Simulation summary

Task: estimate the HSE06 result for AlB2-type ScB₂ (ε_[0001] = +3%, uniaxial) (remark: without LO-TO splitting).
Answer: highest zone-center phonon frequency 823 cm-1